First-principles data

r2SCAN run on TiPtGe (R3m), O_i^0 defect, referenced to the elemental phases, 24 atoms per supercell, biaxial ε∥ = -0.5% in (111) finished: formation energy = -0.26 eV
r²SCAN+rVV10 run on ordered In0.25Ga0.75Se (Cm), ultrathin sheet, layer count 1 (remark: doubtful: it includes the strain energy of another functional's geometry) finished: formation energy = -0.60 eV/atom
LDA run on AlVSe4 (P2/m), ultrathin sheet, 2 monolayers finished: work function = 5.76 eV
r2SCAN run on Sc4InN5 (I4/mmm), (110) surface, 6.8 Å film finished: electron affinity = 2.57 eV
WC run on HfVSi4 (Amm2), (0 1 0) surface, 3.6 Å slab finished: calculated band gap = 0.00 eV
optB86b-vdW run on TiNbN2 (I41/amd) finished: density of states within about 0.4 eV of the Fermi level = 0.462 states/eV per atom
r²SCAN+D3(BJ) run on PtSTe (P-3m1), S_Pt^0 defect (next to 6 S), pure-element reservoirs, 24-atom supercell finished: formation energy = 2.02 eV
PBE run on CaMn2Pb2 (I4/mmm), (1 0 0) surface, 4.5 Å slab (remark: not the ground state) finished: magnetic moment = 1.59 μB/atom